First-principles data

Compound; Case; Functional; Remark; Reaction energy from separated reactants to product [eV]
clean Ir(111); reaction RuCp2 → Ru(C5H5)* + C5H5* (dissociative adsorption), periodic surface cell, 1.02 nm²; RPBE//r²SCAN+rVV10; "not checked against measurements; crowded by its periodic images"; -0.31